Calculated properties

HfO₆ScTa (P4₂nm, no. 102), (100) surface plane, 7.2 Å thick layer
functional: HSEsol
calculated band gap: 5.00 eV

Nb8Zn2C4AsP (Imm2)
functional: MACE-MPA-0 (machine-learned potential)
VRH shear modulus G: 90.10 GPa
VRH-averaged elastic modulus E: 231.0 GPa
maximum zone-centre vibrational frequency of the computational cell: 562.3 cm-1
E_mix (ref. Nb₄ZnC₂P and Nb₄ZnC₂As, both P-6m2): 5.768 meV atom⁻¹
ν_VRH: 0.282
aggregate compressional wave velocity VP: 6.358 km/s